Calculated properties

DFT (r2SCAN) predicts that Zn_i in amorphous W36Si14N50 (initially placed in the largest voids and relaxed, averaged over sites) (remark: a learned potential made the glass) has a Bader effective charge of Zn at its stable site, positive for electron loss of 1.01 e, a Bader volume of Zn at its equilibrium site of 11.7 Å^3, a magnetic moment of Zn at rest of 0 Bohr magnetons and a minimum interatomic distance to Zn at its resting site of 2.02 angstrom.
hybrid DFT (HSE06) gives Al_Si–F_O in hafnon (hafnium silicate) (charge-state-specific ground-state geometry) (remark: the supercell may bias an open shell's anisotropy; not checked against measurements) a ΔEf (q = +1, EF = E_VBM) at a hydrostatic volume change ΔV/V0 = -1.5% of 111 meV, a ΔEf (q = +1, EF = E_VBM) at a hydrostatic volume change ΔV/V0 = +1.5% of -108 meV, a ΔE_form (-2% biaxial strain, (001) plane, q = +1, EF at VBM) of 99 meV, a ΔE_form (+2% biaxial strain, (001) plane, q = +1, EF at VBM) of -68 meV, a formation energy at -1% strain under [100] uniaxial stress relative to the unstrained crystal, charge state +1, energetically most favourable orientation, Fermi level at the valence band maximum of 20 meV and a formation energy at +1% strain under [100] uniaxial stress relative to the unstrained crystal, charge state +1, energetically most favourable orientation, Fermi level at the valence band maximum of -22 meV.
HSE06-D3(BJ)//r²SCAN+rVV10 gives the reaction Co(dmae)* + Cl* + Hdmae(g) → Co(dmae)2* + HCl(g) (dmae = 2-dimethylaminoethoxide) at a top Co atom (originally bonded to 5 Cl) on (10-14) CoCl2 (1.49 nm² surface cell) (remark: not checked against measurements) a ligand uptake energy (negative = exothermic) of -0.12 eV.
ωB97M(2) with measured sublimation enthalpies predicts that the reaction Ru(Me-amd)2(CO)2(g) + chd(g) → Ru(s) + cyclo[CH2CH2CH2CH2CHCH](g) + 2 CH3NC(CH3)NCH2(g) + 2 CO(g) (Me-amd: N,N'-dimethylacetamidinate, chd: 1,3-cyclohexadiene) (remark: the same calculation in ωB97M-V missed its lab check) has a reaction enthalpy at 298 K of 2.67 eV.
ωB97M-V/SMD//B3LYP-D4 gives the intermediate in the aqueous cleavage of the Si-N bond of SiH3-NHSiH3 (a cluster model of hydrogen-rich nitride or polysilazane) by H3PO4 (3 further explicit waters, etchant at 1 mol/L, associative path; at this point: adduct) a Si-N Wiberg bond order (bond to the leaving group) of 0.34, an IAO-derived charge of the silicon center of 0.95 e, a partial charge on the leaving nitrogen from intrinsic atomic orbital analysis of -0.95 e and a Si-O WBO (newly formed bond) of 0.49.
PBE0-D3(BJ)/SMD//B3LYP-D4 with no outer waters and a literature proton hydration energy predicts that the addition of H2O to [Mn(C6H5O7)(H2O)4]⁻ with loss of H⁺ to form [Mn(C6H5O7)(OH)(H2O)4]²⁻ in aqueous media (ligand, in any protonation state: citrate) (remark: the same calculation in ωB97M-V/SMD missed its lab check; the method's mean absolute error on like measurements is 4.1 log units) has a pKa (25 °C) of 17.2.
RPBE//rev-vdW-DF2 gives RhCl3 adsorbed on Al/Rh-terminated RhAl(110) precovered with 7.9 CH3 per nm² (1.01 nm² cell) (remark: the same calculation in rev-vdW-DF2 missed its lab check on clean surfaces; an adsorbed state may be short-lived; it may split as it lands) a ΔE_ads relative to the clean surface (positive = weaker adsorption) of 3.70 eV.
r²SCAN+rVV10 predicts that monoclinic (P21/c) Hf0.5Zr0.5O2 with Gd on 6.25% of the cation sites, Ge on 3.12% of the cation sites and compensating vacancies on 1.56% of the O sites (stress-free, one quasi-random Zr15Hf14Gd2GeO63 cell) (remark: not checked against measurements) has a mean high-frequency relative permittivity of 4.65.
r²SCAN ΔSCF on r²SCAN+rVV10 geometries gives a C atom (in C4H13N2Si; bonded to 3 H and N; one of 4 alike) of the adsorbed product of the step SiH(NMe2)3 → SiH(NMe2)2* + NMe2* on bare monoclinic HfO2(-111) (coverage 0.76 per nm²) (remark: its lab check passed, but had no case like this; the product may have lower forms) a C 1s BE (vs. E_vac of the adsorbate-free surface, one-point calibration to experiment) of 291.51 eV.
r²SCAN+rVV10//rev-vdW-DF2 predicts that the reaction Ni(dmap)2* → Ni(CH3N(CH3)CH2C(CH3)O)(dmap)* + H* on Al/Ni-terminated NiAl(110) precovered with 4.9 Al(CH3) per nm² (1.64 nm² cell, dmap: 1-dimethylamino-2-propoxide) (remark: the same calculation in rev-vdW-DF2 missed its lab check on clean surfaces' barriers; the layer rearranges into a higher form than its reference, and a lower one may exist; an adsorbed state may be short-lived; the barrier may be too high, as the path starts above the reactants' lowest state) has an ETS − EIS, with the adsorbed reactant as initial state of 1.16 eV.
rev-vdW-DF2 predicts that the reaction MoO2Br2* + B* → MoO2Br* + BBr* on Mo(321) precovered with 16.2 B per nm² (1.11 nm² cell) (remark: this method missed its lab check on clean surfaces' barriers; the search may have missed a lower arrangement of the layer) has a transition-state energy relative to that on the clean surface, both referenced to the gas phase of 2.83 eV.
ωB97M-V/SMD//B3LYP-D4 with no outer waters predicts that aqueous [Ca(C3H3O4)(H2O)6]⁺ (dodecahedral, singlet, ligand bound by 2 carboxyl O, protonated at carboxyl O; ligand, in any protonation state: malonate) has an IAO charge on Ca of 1.75 e, a net IAO partial charge on the bound malonate of -0.93 e, an average IAO charge per water ligand of 0.03 e and a most positive H atomic charge (IAO) of 0.428 e.
HSE06 on r²SCAN+rVV10 geometries predicts that layered hexagonal GaN alloyed with Be and Hf (4.17% and 4.17% of the cation sublattice, respectively), flat layers imposed (zero external stress, random alloy modelled by one Ga44Be2Hf2N48 SQS) (remark: not checked against measurements) has an E_VBM − E_VBM(wurtzite), aligned at the anions of 0.54 eV and a ΔEc relative to wurtzite (anion-aligned) of -0.05 eV.
DFT (r2SCAN) predicts that Ba_Zr in monoclinic zirconia (μ_tot(q = -1) = 1 μB, μ_tot(q = -2) = 0 μB) (remark: one charge is never the lowest (negative U); such barriers missed their lab check, and real ones can be far lower) has a classical electron-capture energy barrier from the crossing of the configuration-coordinate curves, initial charge -1 of 0.55 eV and a nonradiative electron capture barrier in the Marcus approximation, charge state -1 before capture of 1.14 eV.
RPBE//rev-vdW-DF2 predicts that the reaction Rh(MeCp)(chd)* → Rh(chd)* + (MeCp)* on Rh(111) precovered with 1.3 (MeCp) per nm² (1.57 nm² cell, chd: 1,3-cyclohexadiene) (remark: the clean surface's value is doubtful; the saddle is mainly another motion than the bond's breaking) has a transition-state energy relative to that on the clean surface, both referenced to the gas phase of 0.92 eV.
hybrid DFT (HSE06) predicts that Zr on Al's site near the interface of amorphous ZrO2 on amorphous Al2O3 (2.0 Å into the amorphous Al2O3 from interface 1, at a site bonded to 5 O) (remark: one site in one model; shallow levels aren't counted) has a lowest-formation-energy charge state across the whole amorphous ZrO2 band gap of 1 e.